DFT results

Li2MnSn2Ta4S9 (space group R3m) | LDA, by the generalised Bloch theorem | spin-spiral modulation wavelength with generalized Bloch boundary conditions: 10 Å
orthorhombic MnPdGe (space group Pnma) | LDA, by the generalised Bloch theorem | spin-spiral modulation wavelength with generalized Bloch boundary conditions: 23 Å
hexagonal MnFeIn₂O₆ (space group P-6m2) | LDA+U, by the generalised Bloch theorem | spin-spiral modulation wavelength with generalized Bloch boundary conditions: 5 Å
orthorhombic Li₁₂MnO₇ (space group Pnma) | LDA+U, by the generalised Bloch theorem | spin-spiral modulation wavelength with generalized Bloch boundary conditions: 8 Å